Ca2P6O17 (space group P21) | r²SCAN shifted to the HSE06 gap | energy at which direct absorption first reaches 1 per micrometre: 8.15 eV | calculated onset–gap separation (E$_{onset}$ − E$_{gap}$): 0.77 eV | energy at which direct absorption first reaches 10 per micrometre: 9.29 eV | direct contribution to the absorption coefficient at 589 nm: 0.00 per μm | ideal solar cell efficiency for a 0.5 μm thick absorber with direct absorption only: 0.0 %
Sc4GaC2As (space group P-6m2) | r2SCAN meta-GGA | spectral extent of optical hyperbolicity: 0.59 eV | mean interband ε″ (800–2500 nm): 14
TlBe$_2$MoF$_8$ (thallium beryllium molybdenum fluoride) (space group R$\bar{3}$, rhombohedral) | r²SCAN+U | effective mass of holes in the a–b plane: 22 m_0
ordered CaGa$_{0.5}$Al$_{3.5}$ (space group P4mm, tetragonal) | r2SCAN meta-GGA | imaginary part of the dielectric constant due to interband transitions at 0.5 eV: 28 | imaginary part of the dielectric constant due to interband transitions at 0.75 eV: 18 | imaginary part of the dielectric constant due to interband transitions at 1 eV: 20 | imaginary part of the dielectric constant due to interband transitions at 1.25 eV: 24 | imaginary part of the dielectric constant due to interband transitions at 1.5 eV: 21 | imaginary part of the dielectric constant due to interband transitions at 2 eV: 34